Computed values

## Sc3AuO6 (space group P-1), (100) surface, 6.4 Å film
MS-B86bl results
electron affinity (EA): 3.10 eV